Computed values

AlSiCN in P3m1, #156; time-dependent r2SCAN; main peak position of the TDDFT energy-loss function: 22.2 eV
calcium vanadium selenide CaV4Se8 in F-43m, #216; time-dependent r2SCAN; main peak position of the TDDFT energy-loss function: 19.3 eV
molybdenum chromium boride MoCr2B4 in Immm, #71; time-dependent r2SCAN; main peak position of the TDDFT energy-loss function: 25.5 eV
fluorite-type iron disilicide; time-dependent r2SCAN; main peak position of the TDDFT energy-loss function: 20.7 eV
FeSb3O7 in C222_1, #20; time-dependent r2SCAN; main peak position of the TDDFT energy-loss function: 22.5 eV
magnesium ruthenium silicide MgRu4Si3 in Im-3m, #229; time-dependent r2SCAN; main peak position of the TDDFT energy-loss function: 24.7 eV
calcium ruthenium trioxide in Pnma, #62; time-dependent r2SCAN; main peak position of the TDDFT energy-loss function: 36.5 eV
antifluorite potassium sulfide; time-dependent r2SCAN; main peak position of the TDDFT energy-loss function: 10.6 eV
vanadium cobalt boride VCoB3 in Cmcm, #63; time-dependent r2SCAN; main peak position of the TDDFT energy-loss function: 25.5 eV
gadolinium ruthenium oxide Gd5Ru2O12 in C2/m, #12; time-dependent r2SCAN; main peak position of the TDDFT energy-loss function: 35.8 eV
alpha-quartz silica; time-dependent r2SCAN; main peak position of the TDDFT energy-loss function: 24.0 eV
iron cobalt boride FeCoB in Fmmm, #69; time-dependent r2SCAN; main peak position of the TDDFT energy-loss function: 25.2 eV
chromium(II) orthosilicate in Fddd, #70; time-dependent r2SCAN; main peak position of the TDDFT energy-loss function: 25.5 eV
antiperovskite Mn3IrN in Pm-3m, #221; time-dependent r2SCAN; main peak position of the TDDFT energy-loss function: 25.1 eV
vanadium boride V3B4 in Immm, #71; time-dependent r2SCAN; main peak position of the TDDFT energy-loss function: 24.9 eV
KNb4O5F in P4/mmm, #123; time-dependent r2SCAN; main peak position of the TDDFT energy-loss function: 26.7 eV